compound & space group & theory & result \\
\hline
Cr$_{2}$CoIr & I4/mmm, No. 139 & DFT-r2SCAN & plasma frequency 3.79 eV; rms Fermi velocity 2.68 ×10⁵ m/s; resistivity times mean free path 10.1 ×10⁻¹⁶ Ω m²; lowest plasma frequency 2.53 eV; highest plasma frequency 4.29 eV; resistivity times mean free path along best axis 8.00 ×10⁻¹⁶ Ω m² \\
CuC10N4H4S4Cl2 & P-1 & r2SCAN+rVV10 & mean Bader charge (Cu) 1.05 e; mean Bader charge (C) 0.34 e; mean Bader charge (N) -1.27 e; mean Bader charge (H) 0.12 e; mean Bader charge (S) 0.35 e; mean Bader charge (Cl) -0.62 e \\
Mg$_{3}$FeO$_{4}$ & C2/m, No. 12 & r2SCAN+U shifted to the HSE06 gap & refractive index at long wavelengths 1.82; electronic permittivity 3.31; refractive index at 589 nm 1.85; birefringence at long wavelengths 0.014; birefringence at 589 nm 0.017; Abbe number 42 \\
Y6PaO12 & R-3 & DFT-r2SCAN & states at Fermi level with spin-orbit coupling 0.52 per eV per atom \\
RuW2Te4 & P1 & r2SCAN+rVV10 & bulk over shear modulus 1.80; longitudinal sound speed 3.01 km/s; transverse sound speed 1.70 km/s; mean sound speed 1.89 km/s; Debye temperature 192 K; minimum lattice thermal conductivity 0.41 W/(m K) \\
CoRhS$_{4}$ & P2$_{1}$/c, No. 14 & DFT-r2SCAN & electrons per atom (filled shells, Co 3d) 7.7; band centre from the Fermi level (filled shells, Co 3d) -2.25 eV; electrons per atom (filled shells, Rh 4d) 7.9; band centre from the Fermi level (filled shells, Rh 4d) -4.00 eV; electrons per atom (filled shells, S 3p) 4.2; band centre from the Fermi level (filled shells, S 3p) -5.68 eV \\
AgCrSe2 & R-3m & DFT-r2SCAN & elastic constant (C11) 126 GPa; elastic constant (C12) 46.6 GPa; elastic constant (C13) 58.3 GPa; elastic constant (C33) 104 GPa; elastic constant (C44) 8.8 GPa; elastic constant (C14) 2.8 GPa \\
ordered Mg$_{0.5}$Cd$_{0.5}$Te & P3m1, No. 156 & r2SCAN shifted to the HSE06 gap+SOC & refractive index at long wavelengths 2.78; electronic permittivity 7.72; refractive index at 589 nm 3.19; birefringence at long wavelengths 0.138; birefringence at 589 nm 0.222; onset of direct absorption at 1 per μm 1.73 eV \\